DFT results

According to r2SCAN meta-GGA, Ba2GeS4 (Pnma) has a shear modulus of 12 GPa and a Young's modulus of 31 GPa.

According to r2SCAN+rVV10, orthorhombic VOBr (vanadium(III) oxybromide) (Pmmn, #59) has a shear modulus of 27 GPa and a Young's modulus of 68 GPa.

According to r2SCAN meta-GGA, orthorhombic ScFe₆Ga₆ (Immm, #71) has a shear modulus of 73 GPa and a Young's modulus of 185 GPa.

According to r2SCAN+rVV10, triclinic FeRh₇Bi₁₆ (P1, #1) has a shear modulus of 43 GPa and a Young's modulus of 111 GPa.